Calculated properties

* 2H-molybdenum diselenide, substitutional nickel on the molybdenum site (Ni$_{\mathrm{Mo}}$): r2SCAN+rVV10 distance from the Ni atom to its nearest neighbour, Se (charge -1) 2.31 Å, displacement of the Ni atom from the lattice site (charge -1) 0.64 Å
* bare m-HfO$_2$(001) surface, surface Hf atom (bonded to 6 O, and to Cl of the adsorbate; 1.0 Å below the adsorbate-free surface's top heavy atom) beside reacted TaCl5 (split into Cl4Ta (on Hf and O) and Cl (on Hf)), adsorption density 0.95 nm⁻²: HSE06 ΔSCF on r2SCAN+rVV10 geometries (remark: its lab check passed, but had no case like this; the surface is metastable, as it has a lower form; its calibration, in a metal, may not carry over; other products may be lower; less sure for a transition metal in a compound) core-level Hf 4f7/2 binding energy (from the vacuum level of the adsorbate-free surface, calibrated to one measured line) 22.45 eV
* the gas-phase protolysis Ru(OH)Cl(CO)3 + H2O → Ru(OH)2(CO)3 + HCl: ωB97X-D3(BJ) reaction entropy at 298 K and 1 bar -3.0 J/(mol K), zero-point contribution to the reaction enthalpy -5.2 kJ/mol
* freestanding Hf$_{0.5}$Zr$_{0.5}$O$_2$ membrane with (101) faces and 6 cation layers, derived from the tetragonal P42/nmc polymorph, indices relative to a 3.6 × 3.6 × 5.2 Å cell, Hf and Zr ordered in alternate planes, without passivation, 2 Lu_Hf and 1 O vacancy per 45 Å² cell, dopants in the slab's central layers: one-shot HSE06 on r2SCAN+rVV10 orbitals and geometries (remark: not checked against measurements; the doped film is only metastable; the k-mesh can miss a band edge; 4f levels left out) ionisation energy (face with the higher vacuum level) 7.89 eV, ionisation energy (face with the lower vacuum level) 7.47 eV, electron affinity (face with the higher vacuum level) 2.45 eV, electron affinity (face with the lower vacuum level) 2.02 eV, computed band gap (counting any surface states) 5.4 eV
* monoclinic zirconia (P2$_1$/c), substitutional aluminum on the zirconium site neighboring substitutional germanium on the zirconium site (Al$_{\mathrm{Zr}}$–Ge$_{\mathrm{Zr}}$), global-minimum configuration found for each charge state: DFT-r2SCAN (remark: not checked against measurements) lowest principal value of the elastic dipole (positive if it expands the crystal) (charge -1, Fermi level at the valence band top) -20.3 eV, middle principal value of the elastic dipole (positive if it expands the crystal) (charge -1, Fermi level at the valence band top) -7.9 eV, highest principal value of the elastic dipole (positive if it expands the crystal) (charge -1, Fermi level at the valence band top) 1.2 eV
* pristine β-Si$_3$N$_4$(0001), C atom (bonded to H and 2 C) of intact adsorbed Pt(MeCp)Me3, adsorption density 0.67 nm⁻²: r2SCAN ΔSCF on r2SCAN+rVV10 geometries (remark: its lab check passed, but had no case like this; the surface is metastable, as it has a lower form; partly dissociated, with a bond stretched by over 18%; at best metastable, as a reacted form is lower) core-level C 1s binding energy (from the vacuum level of the adsorbate-free surface, calibrated to one measured line) 289.98 eV
* rutile SnO2 (P42/mnm), Au on Sn's site, charge -1, spin 1, about D2h symmetry, nucleus: Au with 6 O at 2.13 to 2.16 Å, part of the defect and with the most spin: DD-PBE0 on HSE06 geometries (remark: transition-metal guests' couplings missed their lab check; the ground state is unsure; the orbital term is left out, and may be large) isotropic ¹⁹⁷Au hyperfine coupling a -142 MHz, axial ¹⁹⁷Au hyperfine coupling b (A∥ = a + 2b) -2.23 MHz
* clean Rh(111), surface Rh atom (bonded to 9 Rh, and to Cl of the adsorbate; level with the adsorbate-free surface's top heavy atom; one of 5 alike) beside the adsorbed product of the step MoOCl4 → MoOCl3* + Cl*, adsorption density 1.01 nm⁻²: PBEsol ΔSCF on r2SCAN+rVV10 geometries (remark: its lab check passed, but had no case like this; the product may have lower forms) core-level Rh 3d5/2 binding energy (from the Fermi level, calibrated to one measured line) 306.89 eV, core-level Rh 3d5/2 binding-energy shift (relative to the substrate's own line) -0.33 eV
* zinc-blende gallium arsenide (F-43m), substitutional carbon on the arsenic site neighboring substitutional silicon on the gallium site (C$_{\mathrm{As}}$–Si$_{\mathrm{Ga}}$), global-minimum configuration found for each charge state: DFT-r2SCAN lowest principal value of the elastic dipole (positive if it expands the crystal) (charge 0) -15.6 eV, middle principal value of the elastic dipole (positive if it expands the crystal) (charge 0) -14.1 eV, highest principal value of the elastic dipole (positive if it expands the crystal) (charge 0) -14.1 eV
* gaseous YMe2(OH), name: hydroxodimethylyttrium: binary-encounter-Bethe (BEB) theory on G0W0 levels//ωB97X-D3(BJ) (remark: not checked against measurements) electron-impact ionization rate coefficient (Maxwellian electrons, kT = 2 eV) 7e-16 m³/s, electron-impact ionization rate coefficient (Maxwellian electrons, kT = 3 eV) 4.6e-15 m³/s, electron-impact ionization rate coefficient (Maxwellian electrons, kT = 5 eV) 2.5e-14 m³/s, electron-impact ionization rate coefficient (Maxwellian electrons, kT = 10 eV) 1.1e-13 m³/s
* orthorhombic Hf$_{0.5}$Zr$_{0.5}$O$_2$ slab between the (111) surfaces of two TiN electrodes, with a further 5.6 O atoms per square nanometre, Zr atom (bonded to 5 O at 2.01 to 2.19 Å; 2.1 Å from the defect's centre; 3.0 Å into the orthorhombic Hf0.5Zr0.5O2 from the electrode's outer plane that the polarization points away from) at an O vacancy (4.0 Å into the orthorhombic Hf0.5Zr0.5O2 from the electrode's outer plane that the polarization points away from) in a stack: r2SCAN ΔSCF (remark: atoms' shifts narrowly missed their lab check; one small model of the interface; the oxide has a head-to-head domain wall; a final state screened by an electron from the metal, up to 1 eV under the poorly screened one; the oxide's binding energies are probably too high) difference of the Zr 3d binding energy from that of gaseous ZrF4 (the solid's counted from the Fermi level, and the gas's from the vacuum level) -9.62 eV
* hydroxylated wurtzite ZnO(0001) with 5.6×10¹⁴ cm⁻² bridging OH groups, reaction O-H* + O-InMe2* → (O)2InMe* + CH4 (later ligand exchange; following O-H* + InMe3 → O-InMe2* + CH4; the grafted In is bonded to one O and one OH of the surface), 1.08 nm² surface cell: ωB97M-V//r2SCAN+rVV10 (remark: not checked against measurements; may be largely strain; the polar slab has an unscreened field) reaction energy (to the separated products) 0.49 eV, reaction energy (to the adsorbed products, before desorption) 0.24 eV, desorption energy of the gaseous product 0.26 eV
* Si(111), with one Br on each top Si atom, etch step (*Si)3SiBr + MeOH(g) → (*Si)3Si(OCH3) + HBr(g) (MeOH replacing Br), 1.15 nm² cell: r2SCAN+rVV10 Si-O distance at the transition state (a bond that the reaction forms) 1.84 Å, Br-H distance at the transition state (a bond that the reaction forms) 1.94 Å, O-H distance at the transition state (a bond that the reaction breaks) 1.03 Å, Si-Br distance at the transition state (a bond that the reaction breaks) 2.95 Å
* gas-phase reaction Hf(CH3)2Cp2 + HOSiH2OSiH2OH → Hf(OSiH2OSiH2OH)(CH3)Cp2 + CH4, path: direct proton transfer from the second OH; second reactant: a molecular model of a pair of neighbouring silanols; surface modeled: silica: transition-state theory with Eckart tunneling on r2SCAN-D4//ωB97X-D3(BJ) (remark: not checked against measurements) log10 of the rate constant in cm³ molecule⁻¹ s⁻¹ (100 °C, high-pressure limit) -18.0, log10 of the rate constant in cm³ molecule⁻¹ s⁻¹ (200 °C, high-pressure limit) -17.9, log10 of the rate constant in cm³ molecule⁻¹ s⁻¹ (300 °C, high-pressure limit) -17.9, log10 of the rate constant in cm³ molecule⁻¹ s⁻¹ (400 °C, high-pressure limit) -17.8
* amorphous SiO2 with 4.1 F per nm², etch step (*O)2SiF2 + CF2(g) → (*O)SiF2-CF2-*O (CF2 inserting into the Si-O back bond; once the site has reacted with 1 HF), at a site with one Si that starts bonded to F at 1.56, F at 1.57, O at 1.60 and O at 1.60 Å, whose 1.60 Å bond breaks, 1.45 nm² cell: r2SCAN+rVV10 (remark: one patch of a glass that a learned potential made; one site of one small amorphous model; the surface is metastable, as it has a lower form) change in the cell's outward dipole (at the transition state, from the surface before the step) 0.22 e Å, change in the cell's outward dipole (with the products adsorbed, from the surface before the step) -0.05 e Å
* B3 aluminum arsenide, substitutional chromium on the aluminum site (Cr$_{\mathrm{Al}}$), total magnetic moment 3 μB for q = 0 and 4 μB for q = -1: HISS (remark: such values missed their lab check) emission width at 0 K (electron capture at charge 0) 0.15 eV, emission width at 0 K (hole capture at charge -1) 0.16 eV
* complex of NiClI with AlClI$_2$ formed when NiCl$_2$ and AlI$_3$ exchange ligands in the gas phase, spin triplet: ωB97M-V//ωB97X-D3(BJ) (ωB97X-V for some structures) (remark: not checked against measurements) enthalpy at 298 K relative to the separated reactants -196.2 kJ/mol
* Fe monomer on Ta(100): r2SCAN+rVV10 (remark: this method missed its lab check on metal adatoms; functionals disagree on its spin) adsorption energy from the free atom (negative if bound) -4.730 eV
* gas-phase reaction Hf(N(CH3)2)4 + Si(NH2)4 → Hf(N(CH3)2)3(NH2) + Si(NH2)3(N(CH3)2), second reactant: a molecular model of an amino group; surface modeled: silicon nitride: ωB97X-D3(BJ) Hf-N distance (new bond in the first product) 2.07 Å, Hf-N Mayer bond order (new bond in the first product) 1.08, Hirshfeld charge on the Hf in the first product 0.71 e, Si-N distance (new bond in the second product) 1.72 Å, Si-N Mayer bond order (new bond in the second product) 1.11, Hirshfeld charge on the Si in the second product 0.47 e
* atomic Cl adsorbed on Si-terminated CoSi2(111) precovered with 2.7 Me-amd per nm², 1.49 nm² cell, Me-amd: N,N'-dimethylacetamidinate: rev-vdW-DF2 (remark: this method missed its lab check on clean surfaces; the layer rearranges into a lower form than its reference; the layer has a lower arrangement that the search missed) adsorption energy (negative if bound) -3.74 eV
* a Ge vacancy near the interface of Al2O3 on Ge(001), 3.3 Å into the Ge from interface 1, the upper (001) face of Ge against Al2O3, at a site bonded to 4 Ge: DFT-r2SCAN (remark: one site in one model; shallow levels aren't counted; includes a wider rearrangement of the stack; the defect moves or rebonds away from this site; its rebonding leaves an atom further out short of a bond; a charge may be bound only by the small cell) stable charge with the Fermi level at the VBM of Ge 0.00 e, stable charge with the Fermi level at the CBM of Ge -2 e
* the fifth transition state in the aqueous cleavage of the Si-N bond of Si(OSiH3)(NH2)2-NHSiH3 (a cluster model of silicon oxynitride) by HF2⁻ with NH4⁺, 3 further explicit waters, etchant at 1 mol/L, its parts already together, associative path; at this point: Si-N breaks: B3LYP-D4/C-PCM Si-N distance (bond to the leaving group) 2.781 Å, magnitude of the imaginary frequency 87 cm-1
* otherwise H-passivated 4H-SiC (11-20) surface, reaction AlCl3(g) → AlCl2* + Cl* (dissociative adsorption; AlCl2 goes to the C atom and Cl to the Si atom) at two bonded surface atoms (bare Si and bare C), 1.07 nm² supercell: r2SCAN+rVV10 (remark: the saddle covers only a later part of the step) Al-C distance at the transition state (a bond that the reaction forms) 1.99 Å, Cl-Si distance at the transition state (a bond that the reaction forms) 2.15 Å, Al-Cl distance at the transition state (a bond that the reaction breaks) 2.79 Å
* bare m-ZrO$_2$(-111) surface, reaction Zr(acnac)2* + Hacnac(g) → Zr(acnac)3* + H* (on O) (acnac = 4-iminopent-2-en-2-olate) at a top Zr atom (originally bonded to 6 O), 1.33 nm² surface cell: r2SCAN+rVV10 (remark: not checked against measurements; a state may be metastable; crowded by its periodic images; the last uptake includes an O atom's return to its site) reaction energy of the ligand's uptake -0.82 eV